Simulation summary

NbPtAl2 [#123] (+0.75% [001] uniaxial strain) was studied in SevenNet-l3i5 (machine-learned potential), where its lowest Γ-point phonon frequency excluding acoustic modes (imaginary reported as negative) equals 96.91 cm-1.
La3FeSb [#99] was studied in MACE-MPA-0 (machine-learned potential), where its lowest Γ-point phonon frequency excluding acoustic modes (imaginary reported as negative) equals 50.55 cm-1.